Compound, Method, Remark, Allen-Feldman thermal conductivity at 300 K [W/(m K)], Thermal diffusivity at 300 K [mm²/s]
amorphous Nb-Hf-Zr-O (cation ratio Nb:Hf:Zr = 39:33:28), r²SCAN+rVV10, a learned potential made the glass; this method failed its lab check; its conductivities tend to be low, 0.864, 0.359
amorphous Si54Mg29La11K6 oxide, r²SCAN+rVV10, a learned potential made the glass; this method failed its lab check; its conductivities tend to be low, 0.790, 0.391
"amorphous germanium-antimony-selenium (35 at.% Ge, 35 at.% Sb and 30 at.% Se)", r²SCAN+rVV10, a learned potential made the glass; this method failed its lab check; its conductivities tend to be low, 0.179, 0.127
amorphous Al-Zn-O (cation ratio Al:Zn = 64:36), r²SCAN+rVV10, a learned potential made the glass; this method failed its lab check; its conductivities tend to be low, 1.01, 0.405
amorphous Ge50As17Se24Te9, r²SCAN+rVV10, a learned potential made the glass; this method failed its lab check; its conductivities tend to be low, 0.204, 0.137
amorphous antimony-tellurium (34 at.% Sb and 66 at.% Te), r²SCAN+rVV10, a learned potential made the glass; this method failed its lab check; its conductivities tend to be low, 0.171, 0.148
amorphous Al21.8Hf19.3O34.2N24.7, r²SCAN+rVV10, a learned potential made the glass; this method failed its lab check; its conductivities tend to be low, 0.840, 0.345
amorphous Mg-doped In2O3 (21 cation % Mg), r²SCAN+rVV10, a learned potential made the glass; this method failed its lab check; its conductivities tend to be low, 0.808, 0.320
amorphous Si67P23Al10 oxide, r²SCAN+rVV10, a learned potential made the glass; the cells have voids; this method failed its lab check; its conductivities tend to be low, 0.862, 0.506
amorphous SiB0.186C0.243 (ρ = 2.531 g/cm³), r²SCAN+rVV10, a learned potential made the glass; this method failed its lab check; its conductivities tend to be low, 0.793, 0.408
amorphous Si63Ca37 oxynitride with 40% N, r²SCAN+rVV10, a learned potential made the glass; this method failed its lab check; its conductivities tend to be low, 0.907, 0.448
amorphous Hf-Ta-O (cation ratio Hf:Ta = 59:41), r²SCAN+rVV10, a learned potential made the glass; this method failed its lab check; its conductivities tend to be low, 0.761, 0.316